According to DFT-PBEsol, a free-standing 2D crystal of WMoTe4 has an electron work function of 4.45 eV.